Simulation summary

crystal	space group	method	calculated energy by which the lowest direct gap exceeds the band gap with the DD-RSH-CAM functional [eV]
As6 Hg1 Si3 Zn2	Fdd2	DD-RSH-CAM with spin-orbit coupling	0.00
zinc rhodium oxide spinel	-	DD-RSH-CAM with spin-orbit coupling	0.00
KLiBaSrH6	F-43m	DD-RSH-CAM with spin-orbit coupling	0.41
rock-salt SrO	Fm-3m	DD-RSH-CAM with spin-orbit coupling	0.07